First-principles data

At the r2SCAN+U level, K1 O7 P2 V1 (P21/c, #14) shows a formation enthalpy of -2.61 eV/atom.

According to r2SCAN+rVV10, Al2 Ba1 P4 Sr2 (C2/m, #12) has a formation enthalpy of -1.07 eV/atom.

According to r²SCAN, Cu3 Rh1 Sr4 (Pmm2, #25) has a formation enthalpy of -0.10 eV/atom.

At the r²SCAN level, Ca2 Ga1 In5 (I4/mmm, #139) shows a formation enthalpy of -0.38 eV/atom.

At the r²SCAN level, Cu2 Sn3 Sr2 (Cmcm, #63) shows a formation enthalpy of -0.41 eV/atom.

At the r2SCAN+rVV10 level, C17H17NO3 (P21/m, #11) shows a formation enthalpy of -0.12 eV/atom.

According to r²SCAN, Ca2 Cs1 F7 Na2 (I4/mmm, #139) has a formation enthalpy of -3.56 eV/atom.

At the r2SCAN+rVV10 level, Hg1 I2 Zn1 (Cmme, #67) shows a formation enthalpy of -0.40 eV/atom.

At the r²SCAN level, Ca1 F5 Sb1 (Pbcm, #57) shows a formation enthalpy of -3.23 eV/atom.

According to r2SCAN+U, F2 Mn1 O3 W1 (Cmcm, #63) has a formation enthalpy of -2.52 eV/atom.

According to r2SCAN+rVV10, C30H44P2PtS2 (P-1, #2) has a formation enthalpy of -0.06 eV/atom.

At the r2SCAN+rVV10 level, C26H34N2O4 (P-1, #2) shows a formation enthalpy of -0.15 eV/atom.

At the r²SCAN level, Mo1 Pt12 Rh3 (P4/mmm, #123) shows a formation enthalpy of -0.08 eV/atom.

At the r2SCAN+rVV10 level, K3 Nd2 Pr1 S6 (C2/m, #12) shows a formation enthalpy of -2.15 eV/atom.

According to r2SCAN+U, Na2NiVF7 (Imma) has a formation enthalpy of -2.91 eV/atom.

According to r²SCAN, Cu2 Mg1 Rh1 Sc4 (R-3m, #166) has a formation enthalpy of -0.38 eV/atom.

At the r²SCAN level, B6 Ta2 Yb1 (P6/mmm, #191) shows a formation enthalpy of -0.76 eV/atom.

According to r²SCAN, Bi1 Li4 Se8 Tb3 (R-3m, #166) has a formation enthalpy of -1.67 eV/atom.

At the r2SCAN+rVV10 level, C10H15Br2N3Zn (P-1) shows a formation enthalpy of -0.19 eV/atom.

At the r2SCAN+U+rVV10 level, RbNaMnBr4 (P21/m) shows a formation enthalpy of -1.59 eV/atom.

At the r²SCAN level, C3 Mo1 W1 Y2 (Cm, #8) shows a formation enthalpy of -0.41 eV/atom.

At the r²SCAN level, LaYSc2 (Cmmm) shows a formation enthalpy of 0.09 eV/atom.

At the r²SCAN level, Li4 Pa3 S8 (C2, #5) shows a formation enthalpy of -1.70 eV/atom.

According to r2SCAN+U, Ni3 O8 P2 (P21/c, #14) has a formation enthalpy of -1.95 eV/atom.